Simulation summary

We ran SevenNet-l3i5+D3(BJ) (machine-learned potential) on HfSr2Te4 (#55) (remark: without LO-TO splitting) and found that its maximum zone-center phonon frequency (no LO-TO splitting) is 151 cm^-1.